First-principles data

HSE06 run on InGaZnO4 [P2/m], interstitial O, with its cations ordered, net spin 1 μB at charge -1 and 0 μB at charge -2 (remark: one charge is never the lowest (negative U); such barriers missed their lab check, and real ones can be far lower) finished: classical electron capture barrier at charge -1 from the configuration coordinate diagram = 0.14 eV, Marcus activation energy for electron capture by the defect in charge state -1 = 0.09 eV
rev-vdW-DF2//r2SCAN+rVV10 run on bulk LaF3 [P-3c1], etch reaction LaF3(s) + 2 CO(g) → LaF3(CO)2(g) (remark: only r2SCAN+rVV10 has a lab check's verdict) finished: overall energy of reaction per atom etched = 3.33 eV
B3LYP-D4/C-PCM run on the aqueous cleavage of the Si-N bond of Si(OH)3-NH2 (a cluster model of silicon nitride) by acid hydrolysis with H3O⁺, 2 further explicit waters, etchant at 1 mol/L, associative path (remark: this method missed its lab check; ωB97M-V's Si-N barriers are far below those from measured etch rates) finished: ΔG(lower → upper point) at T = 25 °C using the barrier-determining pair from ωB97M-V = 23.5 kJ/mol
HSE06 ΔSCF on r2SCAN+rVV10 geometries run on (101)-oriented α-cristobalite SiO2 with a single-silanol surface concentration of 4.9 × 10¹⁴ cm⁻², Hf atom (in CH3Cl2HfO; bonded to O and 2 Cl, and to 2 O of the surface) of the adsorbed product of the step O-HfCl3* + MeOH → O-HfCl2(OMe)* + HCl (earlier: HfCl4 binds at O-H and loses Cl as HCl), surface concentration Γ = 0.61 nm⁻² (remark: not checked against measurements; the product may have lower forms; less sure for a transition metal in a compound) finished: Hf 4f7/2 XPS peak shift in binding energy, referenced to Hf with 4 bonded Cl neighbours in HfCl4 vapour = -1.43 eV
rev-vdW-DF2 run on dissociation of Ir(CH3C(O)CHC(CH2)O)(CO)2* into Ir(CO)2* and CH3C(O)CHC(CH2)O* on Al/Ir-terminated IrAl(110) (remark: this method puts whole depositions too far uphill) finished: ΔE of reaction with adsorbates at infinite separation = -0.34 eV
PBE0-D3(BJ)//ωB97X-D3(BJ) run on the gas-phase dissociative electron attachment e⁻ + HfCpH2 → HfCpH + H⁻ (remark: not checked against measurements; a ground state's spin is unsure; a structure keeps a stray imaginary mode) finished: 0 K thermochemical limit for the reaction = 2.47 eV
PBE0-D3(BJ)//ωB97X-D3(BJ) run on the gas-phase dissociative ionization e⁻ + AlCl(SH) → AlCl + SH⁺ + 2 e⁻ (remark: not checked against measurements) finished: 0 K thermochemical limit for the reaction = 12.50 eV
r2SCAN molecular dynamics run on initially bare Si(100), with buckled dimers (p(2×2)), then modified (added HCl: 5.1 per nm²), recoil ejection of SiHCl from the surface, kick along the outward normal to the group SiHCl as a whole, which has 2 Si-Si bonds to the surface and whose Si lies 1.93 Å below the highest atom, 1.18 nm² cell at 0 K (remark: this method missed its lab check on differences between elements' cohesive energies; the threshold for a recoil of one of its atoms alone could be quite different) finished: recoil energy threshold = 5.89 eV, threshold recoil energy normalized to the frozen-atom removal energy = 1.36
LAK + Boltzmann transport with a constant relaxation time run on LaIr5 [P6/mmm, hexagonal], r2SCAN-relaxed structure (remark: the same calculation in r2SCAN missed its lab check on Hall coefficients for a constant mean free path) finished: ordinary R_H at 295 K (H ∥ a, low-field limit, negative if electron-like) = 2.04 ×10⁻¹⁰ m³/C, low-field ordinary R_H (295 K, H ∥ c) = 3.45 ×10⁻¹⁰ m³/C, 295 K ordinary Hall coeff. (low field, avg. over directions, − for electrons, + for holes) = 2.51 ×10⁻¹⁰ m³/C
r2SCAN+rVV10 run on vacuum-separated HfO2 (001) slab containing 6 cation planes and constructed from the non-centrosymmetric orthorhombic structure (space group Pca2_1), c as polar axis, both surfaces NH-substituted (1 NH for 1 O per 26 Å² on each), P+ and P− faces as cut (remark: not checked against measurements; the film left that phase as it relaxed, and what it became depends on the search) finished: average bond length of 4-fold coordinated O at the negative polar surface = 2.22 angstrom, mean net atomic charge from Bader analysis for oxygen bonded to 4 cations on the face at the negative end of the polarisation = -1.36 e
scalar-relativistic LDA run on isolated neutral Rb–La atom pair, lowest electronic state found, relative to the separated-atom limit (remark: not checked against measurements) finished: interaction energy at a separation of 2.4 Å = 1.086 eV, interaction energy at a separation of 2.6 Å = 0.158 eV, interaction energy at a separation of 2.8 Å = -0.284 eV, interaction energy at a separation of 3 Å = -0.516 eV, interaction energy at a separation of 3.25 Å = -0.665 eV
ωB97X-D3(BJ) run on gas-phase reaction SiBr4 + CH3OH → SiBr3OCH3 + HBr finished: molar activation entropy from infinitely separated reactants along the singlet reaction path at 1 bar and 298 K = -155.9 J/(mol K), ΔE_ZPE (singlet TS minus separated reactants) = 0.1 kJ/mol